DFT results

## Ca2MgPt2 (#71)
HSE06 results
remark: not checked against measurements
areal ballistic conductance for transport normal to the (111) plane: 0.534 ×10¹⁵ S/m²
average Sharvin conductance per unit area over all plane orientations: 0.506 ×10¹⁵ S/m²

## wurtzite Al0.67Sc0.33N(0001) capacitor with short-circuited Pt(111) electrodes, 8 cation planes thick, ordered alloy with zigzag chains of the rarer cation, fcc Pt strained to fit the film, abrupt single-domain model
PBEsol on r2SCAN+rVV10 geometries results
remark: the same calculation in HSE06 missed its lab check
electron Schottky barrier height with polarization pointing away from the interface: 1.55 eV
electron barrier Φe at the interface with positive bound polarization charge: 1.88 eV
hole injection barrier at the electrode from which the polarization points away: 1.31 eV
hole injection barrier at the electrode to which the polarization points: 0.97 eV